Calculations on a Zn atom (bonded to 4 O; 2.66 Å from the defect) at an O vacancy holding one H (charge +1; as H on metal; the missing O was bonded to 3 In and 1 Zn; nearest metals In at 2.1 Å, In at 2.1 Å, In at 2.5 Å, Zn at 2.7 Å and Ga at 3.1 Å) in a-InGaZnO4 (cooling rate 3 K/ps) with r2SCAN meta-GGA (remark: such values missed their lab check; a learned potential made the glass) yield a QCC C_Q for Zn-67 of 21.6 MHz and an electric field gradient asymmetry parameter of 0.66.
Calculations on a Zn atom (bonded to 4 O; 2.99 Å from the defect) at an O vacancy holding one H (charge -1; as H on metal; the missing O was bonded to 1 In and 3 Zn; nearest metals Zn at 1.8 Å, Zn at 2.2 Å, In at 2.3 Å, Zn at 2.5 Å and Zn at 3.1 Å) in non-crystalline In-Zn oxide of metal composition In:Zn = 1:5 with r2SCAN meta-GGA (remark: such values missed their lab check; a learned potential made the glass; it may ionize in a larger cell; metals trap two of the electrons, and in HSE06 such forms are almost never as stable as charge +1) yield a QCC C_Q for Zn-67 of 25.5 MHz and an electric field gradient asymmetry parameter of 0.68.
Calculations on a Zn atom (bonded to 4 O; 2.76 Å from the defect) at an O vacancy holding two H (charge +2; as one H on metal and a hydroxyl; the missing O was bonded to 2 In, 1 Ga and 1 Zn; nearest metals In at 2.1 Å, Zn at 2.2 Å, In at 2.2 Å, Ga at 2.4 Å and Ga at 3.7 Å) in a-In–Ga–Zn–O with cation ratio In:Ga:Zn = 10:1:1 with LAK on r2SCAN geometries (remark: such values missed their lab check; a learned potential made the glass) yield a QCC C_Q for Zn-67 of 28.9 MHz.
With HSE06 on r2SCAN geometries, we obtain for a Zn atom (bonded to 4 O; 2.29 Å from the defect) at an O vacancy holding one H (charge -1; as H on metal; the missing O was bonded to 3 In and 1 Zn; nearest metals In at 1.7 Å, In at 2.1 Å, In at 2.5 Å, In at 2.7 Å and Zn at 3.7 Å) in amorphous In-Ga-Zn oxide (In:Ga:Zn = 3:1:2) (remark: such values missed their lab check; a learned potential made the glass; it may ionize in a larger cell; metals trap two of the electrons, and in HSE06 such forms are almost never as stable as charge +1) a QCC C_Q for Zn-67 of -23.2 MHz.
With HSE06 on r2SCAN geometries, we obtain for a Zn atom (bonded to 4 O at 1.96 to 2.05 Å) in a-In–Ga–Zn–O with cation ratio In:Ga:Zn = 5:1:3 (defect-free, quenched sample 4) (remark: such values missed their lab check; a learned potential made the glass) a QCC C_Q for Zn-67 of -7.6 MHz.
Calculations on a Zn atom (bonded to 4 O; 3.90 Å from the defect) at an O vacancy holding one H (charge +1; as H on metal; the missing O was bonded to 4 Zn; nearest metals Zn at 1.9 Å, Zn at 2.1 Å, Zn at 2.4 Å, Zn at 2.8 Å and Zn at 2.9 Å) in a-In–Ga–Zn–O with cation ratio In:Ga:Zn = 1:1:4 with r2SCAN meta-GGA (remark: such values missed their lab check; a learned potential made the glass) yield a QCC C_Q for Zn-67 of 10.9 MHz and an electric field gradient asymmetry parameter of 0.59.
Calculations on a Zn atom (bonded to 4 O at 1.96 to 2.17 Å) in non-crystalline In-Zn oxide of metal composition In:Zn = 1:3 (defect-free, quenched sample 1) with LAK on r2SCAN geometries (remark: such values missed their lab check; a learned potential made the glass) yield a QCC C_Q for Zn-67 of 46.2 MHz.
Calculations on a Zn atom (bonded to 5 O; to 4 O without the defect; 2.62 Å from the defect) at an O vacancy holding two H (charge +2; as one H on metal and a hydroxyl; the missing O was bonded to 2 Ga and 1 Zn; nearest metals Ga at 1.7 Å, Ga at 2.1 Å, Zn at 2.2 Å, Zn at 3.3 Å and Zn at 3.5 Å) in non-crystalline Ga-Zn oxide of metal composition Ga:Zn = 1:1 with LAK on r2SCAN geometries (remark: such values missed their lab check; a learned potential made the glass) yield a QCC C_Q for Zn-67 of -38.3 MHz.
Calculations on a Zn atom (bonded to 4 O; 2.95 Å from the defect) at interstitial H (charge -1; as H on metal; nearest metals Zn at 1.8 Å, In at 1.9 Å, Zn at 3.0 Å, Zn at 3.1 Å and In at 3.2 Å) in a-In–Ga–Zn–O with cation ratio In:Ga:Zn = 4:2:3 with r2SCAN meta-GGA (remark: such values missed their lab check; a learned potential made the glass; usually not the lowest form at this charge) yield a QCC C_Q for Zn-67 of -20.4 MHz and an electric field gradient asymmetry parameter of 0.18.
Calculations on a Zn atom (bonded to 6 O at 1.95 to 2.46 Å) in a-In–Ga–Zn–O with cation ratio In:Ga:Zn = 2:1:2 (defect-free, quenched sample 4) with HSE06 on r2SCAN geometries (remark: such values missed their lab check; a learned potential made the glass) yield a QCC C_Q for Zn-67 of -27.0 MHz.
With HSE06 on r2SCAN geometries, we obtain for a Zn atom (bonded to 4 O at 1.87 to 2.12 Å) in a-In–Ga–Zn–O with cation ratio In:Ga:Zn = 1:1:2 (defect-free, quenched sample 6) (remark: such values missed their lab check; a learned potential made the glass) a QCC C_Q for Zn-67 of 26.4 MHz.
With r2SCAN with semicore states, we obtain for a Zn atom (bonded to 4 O at 1.95 to 2.10 Å) in a-In–Ga–Zn–O with cation ratio In:Ga:Zn = 5:1:6 (defect-free, quenched sample 2) (remark: such values missed their lab check; a learned potential made the glass) a QCC C_Q for Zn-67 of -23.2 MHz.
With HSE06 on r2SCAN geometries, we obtain for a Zn atom (bonded to 4 O; 2.92 Å from the defect) at interstitial H (charge +1; as a hydroxyl; nearest metals Zn at 2.5 Å, Zn at 2.7 Å, In at 2.7 Å, Zn at 2.7 Å and Ga at 2.8 Å) in a-In–Ga–Zn–O with cation ratio In:Ga:Zn = 1:3:6 (remark: such values missed their lab check; a learned potential made the glass; includes a lasting rearrangement of the glass) a QCC C_Q for Zn-67 of 21.8 MHz.
With LAK on r2SCAN geometries, we obtain for a Zn atom (bonded to 4 O at 1.95 to 2.04 Å) (the lower in coupling of 2 such) in non-crystalline In-Zn oxide of metal composition In:Zn = 1:1 (defect-free, quenched sample 1) (remark: such values missed their lab check; a learned potential made the glass) a QCC C_Q for Zn-67 of 11.1 MHz.
Calculations on a Zn atom (neighbours O at 1.87, 1.93 and 1.96 Å; nearest metal Zn at 3.13 Å; 2.93 Å from the defect) at interstitial H (charge +1; as a hydroxyl; nearest metals Zn at 2.3 Å, Ga at 2.4 Å, Zn at 2.9 Å, Zn at 3.0 Å and In at 3.0 Å) in a-In–Ga–Zn–O with cation ratio In:Ga:Zn = 2:1:1 with HSE06 on r2SCAN geometries (remark: such values missed their lab check; a learned potential made the glass; the structure isn't a minimum in HSE06) yield a QCC C_Q for Zn-67 of 50.9 MHz and an electric field gradient asymmetry parameter of 0.28.